First-principles data

1. Ba3ScTi2O9 (P-3m1): r2SCAN logarithmic derivative of the magnetic moment with respect to volume 0.07, bulk modulus (K) 150 GPa
2. Y3ScRh4 (P4/mmm): r2SCAN first-neighbor distance r(Sc–Rh) 2.82 angstrom, first-neighbor distance r(Y–Rh) 2.94 angstrom
3. Gd2O2Se (P-3m1), 155Gd Mössbauer resonance: r2SCAN Gd IS (vs. SmPd3 source) 0.52 mm/s, quadrupole coupling eQV_zz at the Gd site -0.33 mm/s, V_zz at the Gd nucleus -0.75 ×10²¹ V/m², (V_xx − V_yy)/V_zz at the Gd site 0.01
4. BiAlO3 (R-3): r2SCAN+rVV10 effective mass of electrons 1.00 m0
5. ZrNbCo (Fmmm): r2SCAN bulk modulus B 164 GPa
6. Y2RhSn (P4/mmm): r2SCAN hyperbolic bandwidth 0.00 eV, interband ε_2 averaged over 800–2500 nm 26
7. Sc3IrGe3 (Cmcm): r2SCAN occupation n_4p per Ge atom 3.1, centre of gravity of the occupied Ge 4p states with respect to the Fermi energy -3.52 eV
8. NaCaVO4 (Cmcm): r2SCAN density-of-states mass of conduction electrons 2.6 m0, electron effective density of states (Nc) at 300 K 1.1e+20 cm⁻³, energy separation to the next conduction band 0.02 eV, hole effective mass 2.6 m0, hole DOS effective mass 6.1 m0, effective density of states at the valence band edge at 300 K 3.8e+20 cm⁻³
9. SrCa2Au2 (Cmc21): r2SCAN first-neighbor distance r(Ca–Au) 2.95 angstrom, first-neighbor distance r(Sr–Au) 3.22 angstrom
10. AcRhPN (P4/nmm): r2SCAN cell volume per atom 16.8 Å^3/atom
11. Rb4BiPu3O12 (P-1): r2SCAN+U μ_0M_s 0.10 T
12. Ca(H2PO4)2·H2O (P-1): HSE06 computed smallest valence-to-conduction band separation at the same k-point 7.58 eV, computed band gap including spin-orbit coupling 7.53 eV
13. Cd3Ga2Te6 (C2): r2SCAN+rVV10 energy above the convex hull 18 meV/atom, cohesive energy 2.73 eV per atom, ρ 5.71 g cm⁻³, SOC-corrected formation energy -0.444 eV per atom
14. LaNiAl4 (Pmma): r2SCAN first-neighbor distance r(Ni–Al) 2.30 angstrom, first-neighbor distance r(La–Ni) 3.12 angstrom
15. Zr6Zn23B (Fm-3m): r2SCAN occupation n_4d per Zr atom 3.6, centre of gravity of the occupied Zr 4d states with respect to the Fermi energy -2.19 eV, occupation n_3d per Zn atom 10, centre of gravity of the occupied Zn 3d states with respect to the Fermi energy -7.91 eV, occupation n_2p per B atom 2.6, centre of gravity of the occupied B 2p states with respect to the Fermi energy -2.41 eV
16. Rb3La2NdTe6 (C2/m): r2SCAN+rVV10 shifted to the HSE06 gap n(589 nm, E ⊥ ab) 2.54, RI at 589 nm (along b) 2.81, refractive index n along [100] at λ = 589 nm 2.81
17. Ge3SbSe6 (P2_1/m), 121Sb Mössbauer resonance: r2SCAN+rVV10 chemical isomer shift of antimony with respect to InSb -5.35 mm/s, quadrupole coupling eQV_zz at the Sb site 6.05 mm/s, V_zz at the Sb nucleus -13.8 ×10²¹ V/m², (V_xx − V_yy)/V_zz at the Sb site 0.40
18. V4Ru5Si (P4/mmm): r2SCAN D(E_F) 0.87 per eV per atom
19. CsGdCoO3 (Cmcm): r2SCAN+U mean atoms-in-molecules (AIM) charge on Cs 0.84 e, mean atoms-in-molecules (AIM) charge on Gd 2.09 e, mean atoms-in-molecules (AIM) charge on Co 1.18 e, mean atoms-in-molecules (AIM) charge on O -1.37 e
20. Ba8PdAu2N (Cmmm): r2SCAN ΔE_f -0.50 eV per atom
21. Ba2Cd2As3 (C2/m): r2SCAN + SOC valence-band spin splitting Δ_v 0.00 meV, valence-band linear Rashba/Dresselhaus spin-splitting coefficient 0.00 eV Å, SOC-induced conduction-band spin splitting 0.00 meV, conduction band spin splitting parameter α_c 0.00 eV Å
22. SmCuSb2 (P4/nmm): r2SCAN interband contribution to ε_2 at 0.5 eV 22, interband contribution to ε_2 at 0.75 eV 21, interband contribution to ε_2 at 1 eV 18, interband contribution to ε_2 at 1.25 eV 15, interband contribution to ε_2 at 1.5 eV 15, interband contribution to ε_2 at 2 eV 16
23. C12H14O7 (P21): r2SCAN + SOC SOC-corrected r2SCAN band gap 4.28 eV
24. La2IrAgAu (P4/nmm): r2SCAN occupation n_5d per La atom 2.1, centre of gravity of the occupied La 5d states with respect to the Fermi energy -2.54 eV, occupation n_4f per La atom 0.2, centre of gravity of the occupied La 4f states with respect to the Fermi energy -2.13 eV, occupation n_5d per Ir atom 8.1, centre of gravity of the occupied Ir 5d states with respect to the Fermi energy -2.39 eV